{"compound": "Hg6PAs", "space_group": "P-6m2", "method": "PBE+D3(BJ)", "density of states within about 0.2 eV of the Fermi energy [states/eV per atom]": 0.471}
{"compound": "rhombohedral ordered Ge0.2Sn0.8C", "space_group": "R3m, rhombohedral", "method": "r²SCAN+rVV10", "density of states within about 0.2 eV of the Fermi energy [states/eV per atom]": 0.185}
{"compound": "rhombohedral YSc2Al2P5", "space_group": "R3m, rhombohedral", "method": "r²SCAN", "density of states within about 0.2 eV of the Fermi energy [states/eV per atom]": 0.107}
{"compound": "tetragonal CdCoO3", "space_group": "P4/mmm, tetragonal", "method": "revTPSS", "density of states within about 0.2 eV of the Fermi energy [states/eV per atom]": 0.484, "degree of spin polarisation around EF [%]": -67.10, "maximum local spin moment [Bohr magnetons]": 1.718}
{"compound": "orthorhombic Ag3Cu3Sn2", "space_group": "Pmm2, orthorhombic", "system": "-1.5% (001) biaxial strain, out-of-plane dimension fixed", "method": "revTPSS", "density of states within about 0.2 eV of the Fermi energy [states/eV per atom]": 0.260}
{"compound": "tetragonal SrFe2GeO6", "space_group": "P4/mmm, tetragonal", "system": "external pressure of 2 GPa", "method": "GGA-PBEsol", "density of states within about 0.2 eV of the Fermi energy [states/eV per atom]": 0.238, "degree of spin polarisation around EF [%]": -30.46, "maximum local spin moment [Bohr magnetons]": 2.347}
{"compound": "orthorhombic BaPb", "space_group": "Cmcm, orthorhombic", "system": "+1.6% (001) biaxial strain, out-of-plane dimension fixed", "method": "rSCAN", "density of states within about 0.2 eV of the Fermi energy [states/eV per atom]": 0.369}
{"compound": "AgNi2Sn", "space_group": "Pmm2", "method": "GGA-PBEsol", "density of states within about 0.2 eV of the Fermi energy [states/eV per atom]": 0.597}
{"compound": "rock-salt lanthanum arsenide", "space_group": "Fm-3m, cubic", "system": "+0.5% axial strain in the [111] direction", "method": "WC", "remark": "doubtful", "density of states within about 0.2 eV of the Fermi energy [states/eV per atom]": 0.113}
{"compound": "rhombohedral Bi3Se4", "space_group": "R-3m, rhombohedral", "method": "PBE+D3(BJ)", "density of states within about 0.2 eV of the Fermi energy [states/eV per atom]": 0.397}
{"compound": "antiperovskite ZnCNi3", "system": "under biaxial strain of +2% in the (001) plane", "method": "LDA", "density of states within about 0.2 eV of the Fermi energy [states/eV per atom]": 0.804, "energy relative to the unstrained structure [meV/atom]": 11.44, "direction-averaged in-plane stress σip (positive for tension) [GPa]": 8.734}
{"compound": "hexagonal SbAgSn2Al2", "space_group": "P-6m2, hexagonal", "system": "using the SbAgSn2In2 cell parameters", "method": "SCAN", "remark": "doubtful: the k-mesh, or the interpolation on it, may be too coarse", "density of states within about 0.2 eV of the Fermi energy [states/eV per atom]": 0.374}
{"compound": "B2 rhodium aluminide", "space_group": "Pm-3m, cubic", "method": "GGA-PBEsol", "density of states within about 0.2 eV of the Fermi energy [states/eV per atom]": 0.266, "average Fermi velocity [10⁵ m/s]": 5.735, "polarization-averaged intraband plasma energy [eV]": 4.934, "orientation-averaged ρλ product [10⁻¹⁶ Ω m²]": 16.91}
{"compound": "Co2AlSi2", "space_group": "P-3m1", "method": "r²SCAN+rVV10", "density of states within about 0.2 eV of the Fermi energy [states/eV per atom]": 0.293}
{"compound": "Cu3Au-type MnNi3", "method": "GGA-PBEsol", "density of states within about 0.2 eV of the Fermi energy [states/eV per atom]": 1.109, "average Fermi velocity [10⁵ m/s]": 2.244, "degree of spin polarisation around EF [%]": 11.80, "shear modulus (VRH average) [GPa]": 109.2, "E_Hill [GPa]": 278.4, "C11 [GPa]": 296.5}
{"compound": "Ag3Bi3AuSb", "space_group": "Pmm2", "method": "GGA-PBEsol", "density of states within about 0.2 eV of the Fermi energy [states/eV per atom]": 0.353}
{"compound": "rhombohedral CuIn", "space_group": "R-3m, rhombohedral", "method": "GGA-PBEsol", "density of states within about 0.2 eV of the Fermi energy [states/eV per atom]": 0.359}
{"compound": "orthorhombic ordered TiSi0.75Ge0.25", "space_group": "Fmmm, orthorhombic", "system": "+2.4% axial strain in the [001] direction", "method": "LAK", "density of states within about 0.2 eV of the Fermi energy [states/eV per atom]": 0.546}
{"compound": "rhombohedral ZrTaC2", "space_group": "R-3m, rhombohedral", "method": "GGA-PBE", "density of states within about 0.2 eV of the Fermi energy [states/eV per atom]": 0.245}
{"compound": "rhombohedral RuNiGe4", "space_group": "R-3m, rhombohedral", "method": "WC", "density of states within about 0.2 eV of the Fermi energy [states/eV per atom]": 0.491}
{"compound": "BC8 germanium", "system": "under biaxial strain of -1.5% in the (110) plane", "method": "r²SCAN", "density of states within about 0.2 eV of the Fermi energy [states/eV per atom]": 0.134, "energy relative to the unstrained structure [meV/atom]": 4.952, "direction-averaged in-plane stress σip (positive for tension) [GPa]": -2.352}
{"compound": "monoclinic Ta2TiVC4", "space_group": "C2/m, monoclinic", "system": "+1.2% axial strain in the [010] direction", "method": "GGA-PBE", "density of states within about 0.2 eV of the Fermi energy [states/eV per atom]": 0.430, "energy relative to the unstrained structure [meV/atom]": 2.309, "uniaxial stress (tension positive) [GPa]": 5.827}
{"compound": "Ni5CuSb2", "space_group": "Amm2", "method": "GGA-PBEsol", "density of states within about 0.2 eV of the Fermi energy [states/eV per atom]": 0.821}
{"compound": "CrTaSe4", "system": "2D sheet", "method": "GGA-PBEsol", "density of states within about 0.2 eV of the Fermi energy [states/eV per atom]": 0.387, "degree of spin polarisation around EF [%]": 12.51, "maximum local spin moment [Bohr magnetons]": 2.493}
{"compound": "tetragonal Sn2TiNbO6", "space_group": "P4/mmm, tetragonal", "method": "GGA-PBE", "density of states within about 0.2 eV of the Fermi energy [states/eV per atom]": 0.281, "degree of spin polarisation around EF [%]": 4.14, "maximum local spin moment [Bohr magnetons]": 0.093}
{"compound": "tetragonal WCrCN", "space_group": "I-4m2, tetragonal", "system": "external pressure of 2 GPa", "method": "LDA", "density of states within about 0.2 eV of the Fermi energy [states/eV per atom]": 0.676, "degree of spin polarisation around EF [%]": 14.24, "maximum local spin moment [Bohr magnetons]": 1.633}
{"compound": "ZrNiAl-type LaPtSn", "method": "MS2", "density of states within about 0.2 eV of the Fermi energy [states/eV per atom]": 0.281}
{"compound": "tetragonal ordered Hf0.25Ti0.75N", "space_group": "P4/mmm, tetragonal", "method": "GGA-PBEsol", "density of states within about 0.2 eV of the Fermi energy [states/eV per atom]": 0.399}
{"compound": "CoCuSn8", "space_group": "C222", "system": "on the lattice of CoAuSn8", "method": "GGA-PBE", "density of states within about 0.2 eV of the Fermi energy [states/eV per atom]": 0.383}
{"compound": "orthorhombic FeCo9", "space_group": "Amm2, orthorhombic", "system": "-3% axial strain in the [010] direction", "method": "GGA-PBE", "density of states within about 0.2 eV of the Fermi energy [states/eV per atom]": 0.941, "degree of spin polarisation around EF [%]": -64.74, "maximum local spin moment [Bohr magnetons]": 2.486, "energy relative to the unstrained structure [meV/atom]": 8.533, "uniaxial stress (tension positive) [GPa]": -8.799}
{"compound": "GeSc2Se2Te2", "space_group": "R-3m", "system": "at 3 GPa", "method": "PBE+D3(BJ)", "density of states within about 0.2 eV of the Fermi energy [states/eV per atom]": 0.829}
{"compound": "tetragonal tungsten triselenide (WSe3)", "space_group": "P4/nmm, tetragonal", "method": "GGA-PBEsol", "remark": "doubtful", "density of states within about 0.2 eV of the Fermi energy [states/eV per atom]": 0.243}